According to HSE06-D3//r²SCAN+rVV10, O$_2$ adsorbed on an amorphous SiO$_2$ surface carrying 4.1 F per nm² (molecular adsorption, coverage 0.69 nm⁻²) (remark: not checked against measurements; one small patch, and a learned potential made the glass; the surface is metastable, as it has a lower form) has an energy of adsorption, negative when adsorption is favorable of -0.15 eV.

At the r²SCAN+rVV10 level, SiH$_2$I$_2$ adsorbed on the clean Si-Co-Si-terminated CoSi$_2$(111) surface (molecular adsorption, coverage 0.91 nm⁻²) (remark: not checked against measurements; at best metastable, as a reacted form is lower in r2SCAN+rVV10) shows an energy of adsorption, negative when adsorption is favorable of -0.62 eV.

At the rev-vdW-DF2 level, SiI$_3$CH$_3$ adsorbed on the Cu(111) surface (remark: this method missed its lab check) shows an E$_{ad}$ (negative = bound) of -0.86 eV and a formation energy relative to CH$_4$(g), SiH$_4$(g), HI(g) and H$_2$(g) of -2.81 eV.

At the ωB97M-V//r²SCAN+rVV10 level, EtOH adsorbed on bare anatase TiO2(101) (molecular adsorption, coverage 0.86 nm⁻²) shows an energy of adsorption, negative when adsorption is favorable of -1.23 eV.

According to RPBE//rev-vdW-DF2, adsorbed cyclo-C(CH$_2$CH$_3$)CH$_2$CH$_2$CH$_2$CH$_2$CH on the (10$\bar{1}$5) surface of ruthenium (remark: the same calculation in rev-vdW-DF2 missed its lab check) has an E$_{ad}$ (negative = bound) of -0.34 eV and a formation energy relative to CH$_4$(g) and H$_2$(g) of 7.16 eV.

According to RPBE-D3//r²SCAN+rVV10, SiMe3(OMe) adsorbed on hydroxylated monoclinic ZrO2(-111), with 4.5 bridging OH per nm² (molecular adsorption, coverage 0.75 nm⁻²) (remark: not checked against measurements; a bond of the surface opens) has an energy of adsorption, negative when adsorption is favorable of -0.95 eV.

According to rev-vdW-DF2, the 1,3-cyclohexadiene/Rh(211) adsorption system (chd: 1,3-cyclohexadiene) (remark: this method missed its lab check) has an E$_{ad}$ (negative = bound) of -2.94 eV and a formation energy relative to CH$_4$(g) and H$_2$(g) of 3.61 eV.

At the rev-vdW-DF2 level, HCl adsorbed on the clean NiAl(110) surface (molecular adsorption, coverage 1.08 nm⁻²) (remark: the same calculation in r2SCAN+rVV10 missed its lab check) shows an energy of adsorption, negative when adsorption is favorable of -0.23 eV.